First-principles data

formula	theory	remark	interface spacing [Å]
Ti(0001) coating on Ta-terminated ε-TaN-structured TaN(0001)	r²SCAN+rVV10	-	2.21
Ta(110) coating on PbF₂(111)	r²SCAN+rVV10	the interface didn't stay intact	1.31
Cu₃Au(111) coating on PbWO₄(101)	r²SCAN+rVV10	-	2.25
Sb(0001) coating on LaInO₃(010)	r²SCAN+rVV10	-	1.54